At the PET-MAD-S 1.6 (machine-learned potential) level, neutral Pt_Ag (next to 6 Ag and 6 Pt) in Ag5Pt4 (I4/mmm, No. 139) (27-atom cell, Ag-rich) shows a defect formation energy of 0.06 eV. According to DFT-r2SCAN, neutral S_i in Hf3S7TeZr (Pm, No. 6) (24-atom cell, from the pure elements) (remark: doubtful: it includes the strain energy of another functional's geometry) has a defect formation energy of 1.09 eV. According to DFT-r2SCAN, a neutral Nb-on-Pt antisite in Nb4Pt (Fmmm) (35-atom cell, Nb-rich) has a defect formation energy of -0.16 eV. According to DFT-HSE06, a neutral Pb vacancy in MgPbSnS3 (P3m1) (24-atom cell, from the pure elements) has a defect formation energy of 0.69 eV.